compound & space group & case & functional & remark & result \\
\hline
Si$_2$H$_6$* → SiH$_3$SiH$_2$* + H* on Co/Si-terminated CoSi(100) with 1.9 Cp/nm² preadsorbed & - & 1.56 nm² cell & rev-vdW-DF2 & this method missed its lab check on clean surfaces' barriers; it may split as it lands & activation energy (E$_a$) relative to the adsorbed reactant state 0.18 eV \\
bixbyite In$_2$O$_3$ & - & vacancy on the In sublattice paired with a substitutional Mo impurity at the In site (VIn–MoIn), charge +1, spin 1/2, on the In site with 6 O at a mean 2.18 Å and the In site with 6 O at a mean 2.19 Å, about C1 symmetry, nucleus: O with 4 In at 2.16 to 2.22 Å, 2.66 Å from the atom with the most spin & DD-PBE0 on HSE06 geometries & this charge is never the stable one; the sign means little, as η is near 1 & ¹⁷O quadrupole coupling constant -1.41 MHz \\
ordered AlSb$_{0.5}$As$_{0.5}$ & P$\bar{4}$m2 & substitutional Si impurity at the As site (SiAs), an ordered alloy & HSE06 & - & r$_{min}$(Si–Al), charge state q = 0 2.43 Å; off-center displacement of Si (charge state 0) 0.02 Å \\
T-phase (P42/nmc) ZrO$_2$ (101) film with 6 layers of metal ions and vacuum on both sides & - & indexed on a 3.6 × 3.6 × 5.2 Å cell, bare, doped with 1 Mg for Zr and 1 O vacancy per 45 Å² cell, dopants in the second cation layer & r2SCAN+rVV10 & not checked against measurements; the k-mesh can miss a band edge & ionization potential (IP) at the face nearest the dopants 6.18 eV; VBM depth below the far-side vacuum level 7.14 eV; electron affinity of the surface near the dopants 1.93 eV; far-side electron affinity 2.89 eV; computed energy gap (counting any surface states) 4.26 eV \\
F-decorated V_O near the interface between amorphous Al$_2$O$_3$ and the ($\bar{2}$01) face of β-Ga$_2$O$_3$ & - & 3.3 Å into the β-Ga2O3 from interface 1 & HSE06 & one site in one model & total spin magnetization in charge state +1 0.00 Bohr magnetons; d$_{min}$ of the F atom (bond to Ga, q = +1) 1.919 Å; intrinsic atomic orbital (IAO) partial charge of F in charge state +1 -0.46 e \\
reaction SiH2I2* → SiH2I* + I* on Si-terminated IrSi(011) (axes b < a < c) precovered with 4.4 PF3 per nm² & - & 1.57 nm² cell & RPBE//rev-vdW-DF2 & an adsorbed state may be short-lived & E$_a$,rev (from separately adsorbed products) 1.65 eV \\
amorphous In-Ga-Zn oxide (In:Ga:Zn = 1:1:2) & - & Zn atom (bonded to 5 O; 3.84 Å from the defect) at an O vacancy (charge +2; the missing O was bonded to 2 Ga and 1 Zn; nearest metals Zn at 2.6 Å, Ga at 2.9 Å, Ga at 3.0 Å, Zn at 3.1 Å and Zn at 3.2 Å) & r²SCAN & not checked against measurements; a learned potential made the glass; includes a lasting rearrangement of the glass; without the cell's charged background, about 0.2 eV higher per unit of positive charge; with the core hole its sign may differ & initial-state Zn 1s core-level shift (CLS) from the mean Zn binding energy in the defect-free film -0.27 eV; initial-state Zn 1s core-level binding energy shift relative to the same atom in the defect-free structure -0.02 eV \\
insertion channel of the gas-phase SiCl$_2$ + VOCl$_3$ reaction leading to VO(SiCl$_3$)Cl$_2$ & - & - & transition-state theory with Eckart tunneling on ωB97M-V//ωB97X-D3(BJ) & this method missed its lab check on rates; part of the path wasn't followed, so the barrier may be higher; overstated, as the saddle lies below the reactants; may be far slower at low pressure & log10 of the bimolecular rate constant in cm³/(molecule·s) at 100 °C (high-pressure limit) -15.0; log10 of the bimolecular rate constant in cm³/(molecule·s) at 200 °C (high-pressure limit) -15.0; log10 of the bimolecular rate constant in cm³/(molecule·s) at 300 °C (high-pressure limit) -14.9; log10 of the bimolecular rate constant in cm³/(molecule·s) at 400 °C (high-pressure limit) -14.8 \\
polar o-phase ZrO$_2$ (Pca21, No. 29) with anion-site fractions of 3.12% N and 3.12% F & - & stress-free, Zr32O60N2F2 cell, uniform polarization reversal with oxygen crossing the cation planes, through Pbcm & r²SCAN & not checked against measurements & switching barrier E$_b$ 142.5 meV per formula unit; energy difference between the reversed and initial states at fixed dopant positions 8.8 meV per formula unit; spontaneous polarisation along c, taken as half the switched charge 66.0 μC cm⁻² \\
SiMe4 adsorbed on aminated monoclinic HfO2(001), with 3.8 bridging NH2 and 3.8 bridging OH per nm² & - & coverage 0.95 per nm², intact & r2SCAN+rVV10 & not checked against measurements; the surface is metastable, as it has a lower form & adsorption energy, defined as E(adsorbate/surface) − E(surface) − E(free adsorbate) -0.50 eV \\
amorphous Ga-Zn oxide (Ga:Zn = 2:1) & - & Zn atom (bonded to 4 O; 3.94 Å from the defect) at an O vacancy (charge 0; the missing O was bonded to 2 Ga and 1 Zn; nearest metals Zn at 1.6 Å, Ga at 1.7 Å, Ga at 2.4 Å, Ga at 3.1 Å and Ga at 3.2 Å) & r²SCAN & such values missed their lab check; a learned potential made the glass & ⁶⁷Zn quadrupolar coupling constant C_Q 49.4 MHz; EFG tensor asymmetry 0.43 \\
substitutional Mg on the Si site at the Si-terminated CoSi$_2$(111)/Ta-terminated WC-type TaN(0001) coincidence interface & - & one solute atom per 0.86 nm², matched at 7:12 surface cells, rotated by 10.9°, TaN strained by -2.2% and -2.2% & RPBE & not checked against measurements; an idealized interface, with no sites tried inside the TaN & E$_{seg}$ at the most stable segregation site, relative to a substitutional site in bulk CoSi$_2$ (negative if bound) -0.83 eV \\